Formula & Space group & System & Method & Remark & Result \\
\hline
the reaction CNH2* → CNH* + H* on Ni/Si-terminated NiSi(010) (axes b < a < c) & - & - & harmonic transition-state theory on optB88-vdW//rev-vdW-DF2 & the same calculation in rev-vdW-DF2 missed its lab check on barriers & log10 of the forward rate constant in s⁻¹ (200 °C) 3.5; log10 of the forward rate constant in s⁻¹ (300 °C) 5.3; log10 of the forward rate constant in s⁻¹ (400 °C) 6.5; log10 of the backward rate constant in s⁻¹ (300 °C, per site at unit coverages) 4.9 \\
wurtzite Al$_{0.67}$Sc$_{0.33}$N alloyed with B at 16.7% of the cation sites & - & (0001) film at 0% biaxial strain, one quasi-random Al24Sc16B8N48 cell, uniform polarization reversal through the layered hexagonal structure & r2SCAN+rVV10 & not checked against measurements & switching barrier 230.0 meV per formula unit; energy of the reversed state relative to the start, with the dopants left in place 31.0 meV per formula unit \\
P4mm BaTiO$_3$(001) slab between two LaO-terminated LaNiO$_3$(001) electrodes held at the same potential & - & 17 cation planes thick, ending in TiO2, cubic perovskite LaNiO3 strained to fit the film, abrupt single-domain model, planes counted from the interface that the polarization points away from & r2SCAN+rVV10 & not checked against measurements & out-of-plane polar cation-anion offset in cation plane 1 0.10 Å; out-of-plane polar cation-anion offset in cation plane 2 0.07 Å; out-of-plane polar cation-anion offset in cation plane 3 0.08 Å; out-of-plane polar cation-anion offset in cation plane 4 0.06 Å; out-of-plane polar cation-anion offset in cation plane 5 0.08 Å; out-of-plane polar cation-anion offset in cation plane 6 0.06 Å \\
bare TiN(100) & - & tricarbonyl(2,3-dimethylbutadiene)ruthenium adsorbed on a full inhibitor layer of trimethoxy(propyl)silane (bound by Si(nPr)(OMe)3 → SiC5H13O2* + CH3O*; 1.7 per nm²), 1.78 nm² cell & optB88-vdW//r2SCAN+rVV10 & not checked against measurements; its electronic state is in doubt & molecular adsorption energy (negative if bound) -0.73 eV \\
aqueous cleavage of the Si-H bond of Si(AsH2)(SiH3)(OH)-H (a cluster model of silicon with arsenic) by water & - & 3 further explicit waters, in pure water, associative path & ωB97M-V/SMD//B3LYP-D4 & this method missed its lab check & Gibbs energy barrier at 25 °C (largest rise from the reactants or any minimum reached first) 101.5 kJ/mol; log10 of the Eyring rate per bond in s⁻¹ (25 °C, in pure water) -5.0 \\
monoclinic HfO2(010) between Mo(110) electrodes & - & O atom (bonded to 2 Hf at 2.09 to 2.72 Å and 3 Mo at 2.12 to 2.16 Å; 1.4 Å outside the electrode's outer plane) in a stack & LAK ΔSCF on r2SCAN geometries & atoms' shifts narrowly missed their lab check; one small model of the interface; the oxide's binding energies are probably too high & core-level O 1s binding energy (from the Fermi level, calibrated to one measured line) 530.95 eV \\
reaction Ni(acac)2* → Ni(CH3C(O)CC(CH3)O)(acac)* + H* on Al/Ni-terminated NiAl(110) precovered with 2.4 CH3 per nm² & - & 1.64 nm² cell, acac: acetylacetonate & harmonic transition-state theory on r2SCAN+rVV10//rev-vdW-DF2 & the same calculation in rev-vdW-DF2 missed its lab check on clean surfaces' barriers; any barrier to entering the layer is left out; may be too fast, as any rise to the separated fragments isn't counted & log10 of the reaction probability per collision from the gas (300 °C, if the layer doesn't block it) -3.6 \\
[Ga(C$_2$H$_6$O$_7$P$_2$)(OH)(H$_2$O)$_3$] in aqueous solution & - & octahedral, singlet, ligand bound by 2 phosphoryl O, protonated at alcohol O and phosphoryl O ×2; ligand, in any protonation state: 1-hydroxyethane-1,1-diphosphonate & ωB97M-V/SMD//B3LYP-D4 with no outer waters & - & HOMO energy -9.848 eV; LUMO energy (may be a diffuse state) 0.447 eV; continuum solvation energy -308.9 kJ/mol; dipole moment 23.14 D \\
CoSi$_2$ & Fm$\bar{3}$m, no. 225 & vacancies created by randomly removing Si atoms, 2.9 per 100 lattice sites, or 4% of the Si sites & r2SCAN on PBEsol geometries & - & rough share of the projected density of states at the Fermi level (on Co) 79 %; rough share of the projected density of states at the Fermi level (on Si) 21 % \\
wz-AlN:Ca,V with 8.33% Ca and 4.17% V as percentages of all cation sites & - & stress-free, one quasi-random Al42Ca4V2N48 cell & LDA & the same calculation in r2SCAN+rVV10 missed its lab check & electromechanical coupling kt² 9.6 % \\
amorphous InGaZnO4 of low density (4.75 g/cm³) & - & O atom (neighbours Ga at 1.79 Å (which has 4 O), In at 2.09 Å (5 O), In at 2.21 Å (4 O); 2.82 Å from the defect) at an O vacancy (charge 0; the missing O was bonded to 1 In, 1 Ga and 1 Zn; nearest metals In at 1.5 Å, Zn at 1.7 Å, Ga at 2.7 Å, Zn at 2.9 Å and Zn at 3.5 Å) & LAK ΔSCF on r2SCAN geometries & not checked against measurements; a learned potential made the glass; includes a lasting rearrangement of the glass & core-level O 1s binding-energy shift (relative to its element's mean in the defect-free film) -0.75 eV \\
fcc Rh symmetric tilt Σ5 (310)/[001] GB with B solute & - & one solute atom per 0.91 nm² & r2SCAN & this method missed its lab check & segregation energy from an interstitial site in bulk Rh (negative if bound) (most stable site) -1.08 eV \\